[harmonic transition-state theory on rev-vdW-DF2] Rh(hfac)(CO)2* → Rh(hfac)(CO)* + CO* on Rh(211) at 4.5 Si per nm² precoverage, 1.78 nm² cell, hfac: hexafluoroacetylacetonate (remark: this method missed its lab check on clean surfaces' barriers; DFT didn't follow the whole path; may be too fast, as any rise to the separated fragments isn't counted): log10 of the forward rate constant in s⁻¹ (200 °C) = 11.2, log10 of the forward rate constant in s⁻¹ (300 °C) = 11.6, log10 of the forward rate constant in s⁻¹ (400 °C) = 11.9, log10 of the reaction probability per collision from the gas (300 °C) = 0.0
[harmonic transition-state theory on optB88-vdW//rev-vdW-DF2] dissociation of Ru(acac)3* into Ru(acac)2* and acac* on Ru(0001) with 13.2 preadsorbed Al atoms per nm², 1.59 nm² cell, acac: acetylacetonate (remark: the same calculation in rev-vdW-DF2 missed its lab check on clean surfaces' barriers; the surface itself rearranges; the search may have missed a lower arrangement of the layer; DFT didn't follow the whole path; may be too fast, as any rise to the separated fragments isn't counted): log10 of the forward rate constant in s⁻¹ (200 °C) = 9.6, log10 of the forward rate constant in s⁻¹ (300 °C) = 10.3, log10 of the forward rate constant in s⁻¹ (400 °C) = 10.8, log10 of the reaction probability per collision from the gas (300 °C) = 0.0